DFT results

Compound; System; Functional; Remark; Result
SiCH3* on TiSi2(131) (C54 phase, Si/Ti termination, cell with a < b < c); -; rev-vdW-DF2; -; "d_min(Si_ads-Si_surf) 2.36 Å; shortest Si-Ti distance (adsorbate Si, surface Ti) 2.83 Å; carbon–hydrogen bond length in the adsorbate 1.10 Å; carbon–silicon bond length in the adsorbate 1.90 Å"
SiH2Cl on Si-terminated tetragonal MoSi2(112) with 8.1 preadsorbed Cl atoms per nm²; in-plane cell area 1.24 nm²; rev-vdW-DF2; "the surface itself rearranges; the layer rearranges into a higher form than its reference, and a lower one may exist; the layer has a lower arrangement that the search missed; may include a further rebuilding of the surface"; "d_min(Si_ads-Si_surf) 2.39 Å; silicon–hydrogen bond length in the adsorbate 1.49 Å; silicon–chlorine bond length in the adsorbate 2.08 Å"